According to HSE06 hybrid DFT, tetragonal yttrium niobate (P = 1.5 GPa) has a calculated VBM–CBM gap of 5.57 eV. As measured, YNbO4 (C2/c) at ambient pressure has an optical gap of 4.4 eV (luminescence excitation spectrum).